Task: estimate the HSE06 on r2SCAN geometries result for the recoil ejection of SiF from the surface of H-capped Si(110) (one H per first-layer Si) functionalized with 4.8 F per nm² by displacement of H (SiF recoiling as a unit along the outward normal, bound to the surface by 3 Si–Si bonds, its Si initially 1.29 Å below the uppermost atom, 1.25 nm² supercell at 0 K) (remark: the same calculation in r2SCAN missed its lab check on differences between elements' cohesive energies).
Answer: frozen-atom removal energy (to take neutral SiF far away with every atom frozen) 6.61 eV

Task: estimate the PBEsol on r2SCAN geometries result for the recoil ejection of H2O from the surface of α-quartz SiO2(0001) with 9.7 geminal silanols per nm², then modified (added HF: 0.7 per nm²) (kick along the outward normal to the group H2O as a whole, which has no covalent bonds to the surface and whose O lies 0.68 Å below the highest atom, 1.44 nm² cell at 0 K) (remark: not checked against measurements).
Answer: frozen-atom removal energy (to take neutral H2O far away with every atom frozen) 0.78 eV

Q: What does r2SCAN+rVV10 on r2SCAN geometries give for the recoil ejection of SiF(NH2) from the surface of β-Si3N4(0001) with 6.0 NH2 and 6.0 NH per nm², after adding 0.7 HF per nm² (center-of-mass impulse on SiF(NH2) along the outward normal, with its Si atom 1.57 Å below the highest atom and 2 Si-N bonds to the substrate, cell area 1.50 nm², T = 0 K) (remark: not checked against measurements)?
A: The frozen-atom removal energy (to take neutral SiF(NH2) far away with every atom frozen) is 8.86 eV.

Q: What does HSE06 on r2SCAN geometries give for the recoil ejection of Hf from the surface of amorphous HfO2 with 6.7 OH per nm², then modified (OH replaced by Cl: 3.3 per nm²) (kick along the outward normal to the Hf atom, which has 5 Hf-O and 2 Hf-Cl bonds to the surface and lies 3.39 Å below the highest atom, 1.19 nm² cell at 0 K) (remark: not checked against measurements; a learned potential made the glass)?
A: The frozen-atom removal energy (to take neutral Hf far away with every atom frozen) is 24.44 eV.

Task: estimate the RPBE on r2SCAN geometries result for the recoil ejection of Zn from the surface of clean wurtzite ZnO(10-10) surface (kicked atom Zn (3 Zn-O bonds to the surface, height 0.34 Å below the highest atom), launched at 50° to the outward surface normal, azimuth random among open directions, cell area 1.34 nm², 0 K) (remark: not checked against measurements).
Answer: frozen-atom removal energy (to take neutral Zn far away with every atom frozen) 4.79 eV

Q: What does RPBE on r2SCAN geometries give for the recoil ejection of MoO from the surface of monolayer MoS2 with an areal density of 8.6 nm⁻² of O substituted on the S sublattice (kick along the outward surface normal applied to MoO as a unit, bridging ligands included, 3 Mo-S, 2 Mo-O and 2 O-Mo surface bonds, Mo 1.63 Å beneath the topmost atom, 1.40 nm² supercell, T = 0 K) (remark: not checked against measurements)?
A: The frozen-atom removal energy (to take neutral MoO far away with every atom frozen) is 12.95 eV.

Q: What does r2SCAN meta-GGA give for the recoil ejection of NH from the surface of GaN(10-10), with one F on each top Ga and one H on each top N (kick along the outward normal to the group NH as a whole, which has 3 N-Ga bonds to the surface and whose N lies 1.60 Å below the highest atom, 0.99 nm² cell at 0 K) (remark: not checked against measurements)?
A: The frozen-atom removal energy (to take neutral NH far away with every atom frozen) is 6.70 eV.

Task: estimate the r2SCAN+rVV10 on r2SCAN geometries result for the recoil ejection of AlCl from the surface of initially clean Al(111) surface with Cl at a coverage of 3.6 × 10¹⁴ cm⁻² (kick along the outward normal to the group fragment of 1 Al and 1 Cl as a whole with ligands that it shared with its neighbours, which has 8 Al-Al and 1 Cl-Al bonds to the surface and whose Al lies 3.55 Å below the highest atom, 0.83 nm² cell at 0 K) (remark: the same calculation in r2SCAN missed its lab check on differences between elements' cohesive energies).
Answer: frozen-atom removal energy (to take neutral fragment of 1 Al and 1 Cl far away with every atom frozen) 3.87 eV